Within ωB97M-V//PBE0-D3(BJ), the gas-phase reaction SnH2F2 → SnHF2 + H is found to have a bond dissociation enthalpy at 298 K of 305.2 kJ/mol, a Gibbs energy of reaction at 298 K and 1 bar of 269 kJ/mol, a Gibbs energy of reaction at 500 K and 1 bar of 243 kJ/mol and a Gibbs energy of reaction at 700 K and 1 bar of 217 kJ/mol.
the gas-phase reaction InH2(NiPr2) → InH2 + NiPr2 was studied in ωB97M-V//PBE0-D3(BJ) (remark: not checked against measurements), where its bond dissociation enthalpy at 298 K equals 263.0 kJ/mol, its Gibbs energy of reaction at 298 K and 1 bar equals 210 kJ/mol, its Gibbs energy of reaction at 500 K and 1 bar equals 174 kJ/mol and its Gibbs energy of reaction at 700 K and 1 bar equals 139 kJ/mol.
the gas-phase reaction AsMe2(iBu) → AsMe2 + iBu was studied in ωB97M(2)//PBE0-D3(BJ), where its bond dissociation enthalpy at 298 K equals 272.2 kJ/mol.
Within r²SCAN-D4//PBE0-D3(BJ), the gas-phase reaction WOF4 → WF4 + O (remark: not checked against measurements) is found to have a bond dissociation enthalpy at 298 K of 727.0 kJ/mol.
the gas-phase reaction BCl2(NC4H8) → BCl2 + NC4H8 (NC4H8: pyrrolidino) was studied in ωB97M-V//PBE0-D3(BJ) (remark: not checked against measurements), where its bond dissociation enthalpy at 298 K equals 531.6 kJ/mol, its Gibbs energy of reaction at 298 K and 1 bar equals 474 kJ/mol, its Gibbs energy of reaction at 500 K and 1 bar equals 434 kJ/mol and its Gibbs energy of reaction at 700 K and 1 bar equals 394 kJ/mol.
Within CCSD(T)//PBE0-D3(BJ), the gas-phase reaction WO2F2 → WO2F + F is found to have a bond dissociation enthalpy at 298 K of 578.6 kJ/mol.
Within r²SCAN-D4//PBE0-D3(BJ), the gas-phase reaction AlMe3(PMe3) → AlMe3 + PMe3 (remark: this method missed its lab check) is found to have a bond dissociation enthalpy at 298 K of 93.9 kJ/mol.
the gas-phase reaction HfCp(OtBu)3 → HfCp(OtBu)2 + OtBu was studied in ωB97M(2)//PBE0-D3(BJ) (remark: not checked against measurements), where its bond dissociation enthalpy at 298 K equals 481.0 kJ/mol.